Q: What does r²SCAN give for BaAg2S2 (I41/amd)?
A: The calculated direct gap E$_{g}$,dir is 2.518 eV.

Task: estimate the M08-HX result for CaIn$_{2}$Te$_{4}$ (I4/m).
Answer: calculated direct gap E$_{g}$,dir 4.004 eV

Task: estimate the WC result for KSbZn (P-6m2).
Answer: calculated direct gap E$_{g}$,dir 0.577 eV

Q: What does HISS give for CuHg2InSe4 (Cm)?
A: The calculated direct gap E$_{g}$,dir is 0.680 eV and the directionally averaged hole effective mass (harmonic mean) is 0.212 m₀.